DFT results

DFT (LDA) predicts that a 2D sheet of Ta2ZnS4 (space group P-3m1) (number of layers: 1) has an electron affinity of 5.51 eV.